Computed values

Within DFT-PBE, WN2 (space group P63/mmc) is found to have a static dielectric constant of 14.

Within DFT-PBE, tetragonal Ba$_{2}$O$_{6}$TiZr (space group P4mm) (input geometry with Cm symmetry) is found to have a static dielectric constant of 74.